## C10H10FeN12O2 in P21/c
r2SCAN+rVV10 results
density of states effective mass for electrons: 2.6 m0
N_c at 300 K: 1.1e+20 cm^-3
spacing of the two lowest CBs: 0.13 eV
density of states effective mass of holes: 22 m0
effective valence band density of states (300 K): 2.6e+21 cm^-3
energy separation between the two highest valence bands: 0.00 eV

## C9H3N3 in C2/c, monoclinic
r2SCAN+rVV10 results
density of states effective mass for electrons: 4.2 m0
N_c at 300 K: 2.2e+20 cm^-3
spacing of the two lowest CBs: 0.06 eV
hole effective mass: 5.2 m0
density of states effective mass of holes: 11 m0
effective valence band density of states (300 K): 8.7e+20 cm^-3

## bismuth antimonate in P21/c, monoclinic
r²SCAN results
density of states effective mass for electrons: 0.39 m0
N_c at 300 K: 6.2e+18 cm^-3
spacing of the two lowest CBs: 1.06 eV
hole effective mass: 1.2 m0
density of states effective mass of holes: 1.9 m0
effective valence band density of states (300 K): 6.7e+19 cm^-3

## CuNiPt2O6 in Cmmm, orthorhombic
r2SCAN+U results
density of states effective mass for electrons: 4.2 m0
N_c at 300 K: 2.2e+20 cm^-3
CB1–CB2 separation within the CBM spin channel: 1.03 eV
hole effective mass: 2.0 m0
density of states effective mass of holes: 2.8 m0
effective valence band density of states (300 K): 1.2e+20 cm^-3

## lithium tetrafluoroaurate in C2/c, monoclinic
r²SCAN results
density of states effective mass for electrons: 5.7 m0
N_c at 300 K: 3.4e+20 cm^-3
spacing of the two lowest CBs: 0.00 eV
hole effective mass: 3.6 m0
density of states effective mass of holes: 7.6 m0
effective valence band density of states (300 K): 5.3e+20 cm^-3

## monoclinic Ba2CoSi2O7
r2SCAN+U results
density of states effective mass for electrons: 9.0 m0
N_c at 300 K: 6.8e+20 cm^-3
CB1–CB2 separation within the CBM spin channel: 0.01 eV
hole effective mass: 37 m0
density of states effective mass of holes: 20 m0
effective valence band density of states (300 K): 2.3e+21 cm^-3

## Tl2ReBr4Cl2 in C2/m, monoclinic
r2SCAN+rVV10 results
density of states effective mass for electrons: 1.4 m0
N_c at 300 K: 4.1e+19 cm^-3
CB1–CB2 separation within the CBM spin channel: 0.27 eV
hole effective mass: 2.4 m0
density of states effective mass of holes: 2.2 m0
effective valence band density of states (300 K): 8.4e+19 cm^-3

## Li2SrGeO2S2 in C2, monoclinic
r²SCAN results
density of states effective mass for electrons: 0.45 m0
N_c at 300 K: 7.6e+18 cm^-3
spacing of the two lowest CBs: 1.53 eV
hole effective mass: 5.4 m0
density of states effective mass of holes: 8.5 m0
effective valence band density of states (300 K): 6.2e+20 cm^-3

## BaMoF6 in R-3
r2SCAN+U results
density of states effective mass for electrons: 9.8 m0
N_c at 300 K: 7.7e+20 cm^-3
CB1–CB2 separation within the CBM spin channel: 3.22 eV
energy offset to the CBM of the other spin channel: 1.14 eV
hole effective mass: 16 m0
density of states effective mass of holes: 14 m0

## PbCdS2 in R-3m, rhombohedral
r²SCAN results
density of states effective mass for electrons: 0.57 m0
N_c at 300 K: 1.1e+19 cm^-3
spacing of the two lowest CBs: 2.09 eV
hole effective mass: 0.57 m0
density of states effective mass of holes: 1.7 m0
effective valence band density of states (300 K): 5.7e+19 cm^-3

## Cs2AuHI6 in I4/mmm, tetragonal
r2SCAN+rVV10 results
density of states effective mass for electrons: 2.3 m0
N_c at 300 K: 8.9e+19 cm^-3
spacing of the two lowest CBs: 2.77 eV
hole effective mass: 1.2 m0
density of states effective mass of holes: 4.4 m0
effective valence band density of states (300 K): 2.3e+20 cm^-3

## CsHoS2 in P63/mmc, hexagonal
r2SCAN+rVV10 results
density of states effective mass for electrons: 1.1 m0
N_c at 300 K: 3e+19 cm^-3
spacing of the two lowest CBs: 0.35 eV
hole effective mass: 1.2 m0
density of states effective mass of holes: 3.6 m0
effective valence band density of states (300 K): 1.7e+20 cm^-3

## Ra2Sr2Sb2O in I4/mmm
r2SCAN+rVV10 results
density of states effective mass for electrons: 0.30 m0
N_c at 300 K: 4.1e+18 cm^-3
spacing of the two lowest CBs: 1.02 eV
hole effective mass: 0.33 m0
density of states effective mass of holes: 0.76 m0
effective valence band density of states (300 K): 1.7e+19 cm^-3

## RbBBr4 in Pmn21
r2SCAN+rVV10 results
density of states effective mass for electrons: 1.8 m0
N_c at 300 K: 6e+19 cm^-3
spacing of the two lowest CBs: 0.10 eV
hole effective mass: 3.3 m0
density of states effective mass of holes: 6.1 m0
effective valence band density of states (300 K): 3.8e+20 cm^-3

## C2H4Cl2Pt in P-1, triclinic
r2SCAN+rVV10 results
density of states effective mass for electrons: 3.8 m0
N_c at 300 K: 1.9e+20 cm^-3
spacing of the two lowest CBs: 0.00 eV
hole effective mass: 26 m0
density of states effective mass of holes: 13 m0
effective valence band density of states (300 K): 1.2e+21 cm^-3

## Cs2U3MoO12 in R-3m, rhombohedral
r2SCAN+U results
density of states effective mass for electrons: 6.8 m0
N_c at 300 K: 4.5e+20 cm^-3
CB1–CB2 separation within the CBM spin channel: 0.10 eV
energy offset to the CBM of the other spin channel: 0.12 eV
hole effective mass: 1.4 m0
density of states effective mass of holes: 1.4 m0

## RbTl2ScBr6 in R-3, rhombohedral
r2SCAN+rVV10 results
density of states effective mass for electrons: 6.3 m0
N_c at 300 K: 4e+20 cm^-3
spacing of the two lowest CBs: 0.00 eV
hole effective mass: 2.4 m0
density of states effective mass of holes: 3.1 m0
effective valence band density of states (300 K): 1.4e+20 cm^-3

## AcHfIrO6 in P312, trigonal
r²SCAN results
density of states effective mass for electrons: 14 m0
N_c at 300 K: 1.4e+21 cm^-3
CB1–CB2 separation within the CBM spin channel: 0.07 eV
hole effective mass: 12 m0
density of states effective mass of holes: 13 m0
effective valence band density of states (300 K): 1.1e+21 cm^-3

## MgTi8O16 in P1, triclinic
r2SCAN+U results
density of states effective mass for electrons: 5.6 m0
N_c at 300 K: 3.3e+20 cm^-3
CB1–CB2 separation within the CBM spin channel: 0.02 eV
energy offset to the CBM of the other spin channel: 0.08 eV
hole effective mass: 5.9 m0
density of states effective mass of holes: 3.5 m0

## Sr2ZrSnO6 in P21/c, monoclinic
r²SCAN results
density of states effective mass for electrons: 0.68 m0
N_c at 300 K: 1.4e+19 cm^-3
spacing of the two lowest CBs: 0.00 eV
hole effective mass: 3.2 m0
density of states effective mass of holes: 9.4 m0
effective valence band density of states (300 K): 7.2e+20 cm^-3

## InVF3 in Pm-3m
r2SCAN+U results
density of states effective mass for electrons: 1.0 m0
N_c at 300 K: 2.5e+19 cm^-3
CB1–CB2 separation within the CBM spin channel: 1.21 eV
hole effective mass: 30 m0
density of states effective mass of holes: 49 m0
effective valence band density of states (300 K): 8.7e+21 cm^-3

## Mg2In2S5 in R3m
r2SCAN+rVV10 results
density of states effective mass for electrons: 0.26 m0
N_c at 300 K: 3.3e+18 cm^-3
spacing of the two lowest CBs: 1.02 eV
hole effective mass: 2.5 m0
density of states effective mass of holes: 7.0 m0
effective valence band density of states (300 K): 4.6e+20 cm^-3

## diselenium pentoxide in P21/c, monoclinic
r2SCAN+rVV10 results
density of states effective mass for electrons: 3.6 m0
N_c at 300 K: 1.7e+20 cm^-3
spacing of the two lowest CBs: 0.00 eV
hole effective mass: 2.7 m0
density of states effective mass of holes: 3.7 m0
effective valence band density of states (300 K): 1.8e+20 cm^-3

## BaZnAlF7 in P21/c, monoclinic
r²SCAN results
density of states effective mass for electrons: 0.58 m0
N_c at 300 K: 1.1e+19 cm^-3
spacing of the two lowest CBs: 0.92 eV
hole effective mass: 34 m0
density of states effective mass of holes: 23 m0
effective valence band density of states (300 K): 2.8e+21 cm^-3

## Sr2CaSbN in P4/mmm
r2SCAN+rVV10 results
density of states effective mass for electrons: 0.20 m0
N_c at 300 K: 2.2e+18 cm^-3
spacing of the two lowest CBs: 0.15 eV
hole effective mass: 0.38 m0
density of states effective mass of holes: 0.56 m0
effective valence band density of states (300 K): 1.1e+19 cm^-3

## Ca2B8O15 in P-1, triclinic
r²SCAN results
density of states effective mass for electrons: 15 m0
N_c at 300 K: 1.4e+21 cm^-3
CB1–CB2 separation within the CBM spin channel: 0.07 eV
energy offset to the CBM of the other spin channel: 3.16 eV
hole effective mass: 19 m0
density of states effective mass of holes: 8.0 m0

## Cu5O4(PO4)2 in P-1, triclinic
r²SCAN results
density of states effective mass for electrons: 5.3 m0
N_c at 300 K: 3.1e+20 cm^-3
CB1–CB2 separation within the CBM spin channel: 0.02 eV
hole effective mass: 3.3 m0
density of states effective mass of holes: 8.0 m0
effective valence band density of states (300 K): 5.7e+20 cm^-3

## CsLa2CuSe3S in Cmcm
r2SCAN+rVV10 results
density of states effective mass for electrons: 0.77 m0
N_c at 300 K: 1.7e+19 cm^-3
spacing of the two lowest CBs: 0.03 eV
hole effective mass: 3.6 m0
density of states effective mass of holes: 5.5 m0
effective valence band density of states (300 K): 3.3e+20 cm^-3

## Fr2KCrF6 in Fm-3m, cubic
r2SCAN+U results
density of states effective mass for electrons: 5.3 m0
N_c at 300 K: 3.1e+20 cm^-3
CB1–CB2 separation within the CBM spin channel: 0.04 eV
energy offset to the CBM of the other spin channel: 0.86 eV
density of states effective mass of holes: 31 m0
effective valence band density of states (300 K): 4.2e+21 cm^-3

## C7H20ClO2PSi2 in P-1
r2SCAN+rVV10 results
density of states effective mass for electrons: 0.73 m0
N_c at 300 K: 1.6e+19 cm^-3
spacing of the two lowest CBs: 0.21 eV
hole effective mass: 7.0 m0
density of states effective mass of holes: 9.4 m0
effective valence band density of states (300 K): 7.2e+20 cm^-3

## CeTh2O6 in P-3m1, trigonal
r²SCAN results
density of states effective mass for electrons: 22 m0
N_c at 300 K: 2.6e+21 cm^-3
spacing of the two lowest CBs: 0.00 eV
hole effective mass: 1.5 m0
density of states effective mass of holes: 7.2 m0
effective valence band density of states (300 K): 4.8e+20 cm^-3

## CsPbScF6 in P312, trigonal
r²SCAN results
density of states effective mass for electrons: 2.0 m0
N_c at 300 K: 7e+19 cm^-3
spacing of the two lowest CBs: 1.10 eV
hole effective mass: 8.0 m0
density of states effective mass of holes: 12 m0
effective valence band density of states (300 K): 1.1e+21 cm^-3